Ge–Si oxidation by H$_2$O$_2$(aq) in SiGe modeled as the Ge(SiH$_3$)(OH)$_2$-SiH$_3$ cluster (3 further explicit waters, etchant at 1 mol/L, multistep oxidation) was studied in ωB97M-V/C-PCM//B3LYP-D4 (remark: this method missed its lab check), where its ΔG(separated reactants → reactant complex) at 25 °C equals 14.8 kJ mol⁻¹, its relative Gibbs free energy of TS1 (Si-O bond forming and 2 H transfers, 25 °C, separated reactants set to zero) equals 86.0 kJ mol⁻¹, its ΔG for forming the first intermediate from the separated reactants at 25 °C, prior to bond cleavage equals 77.8 kJ mol⁻¹, its free energy of the second transition state (Ge–Si bond breaking) relative to the isolated reactants at 25 °C equals 77.8 kJ mol⁻¹, its ΔG(INT2) vs. separated reactants (bond broken, site left vacant, 25 °C) equals 20.6 kJ mol⁻¹ and its Gibbs energy of the third transition state relative to the separated reactants (Ge-O forms, O-O breaks and 2 H transfers, 25 °C) equals 55.5 kJ/mol.